Simulation summary

formula & system & functional & quadrupole coupling constant of ⁶⁷Zn [MHz] & spin density integrated over the atom's Voronoi cell [electrons] \\
\hline
B4 ZnO & Ni atom occupying a Zn lattice site, charge 0, spin 1, about Cs symmetry, nucleus: Zn with 4 O at 1.97 to 1.98 Å, 3.28 Å from the atom with the most spin, mean of 2 alike & DD-PBE0 on HSE06 geometries & 1.70 & -0.001 \\